Simulation summary

A surface Hf atom (bonded to 3 O and 4 F, and to N of the adsorbate; 2.0 Å below the adsorbate-free surface's top heavy atom) beside intact adsorbed HNMe2 on fluorinated monoclinic HfO2(-111), with 18.3 F per nm² (coverage 0.76 per nm²) was studied in r2SCAN ΔSCF on r2SCAN+rVV10 geometries (remark: its lab check passed, but had no case like this; the surface is metastable, as it has a lower form; its calibration, in a metal, may not carry over; a bond of the surface opens; less sure for a transition metal in a compound), where its Hf 4f7/2 core ionization energy (relative to the vacuum level of the surface with no adsorbate, calibrated using one experimental peak) equals 24.78 eV.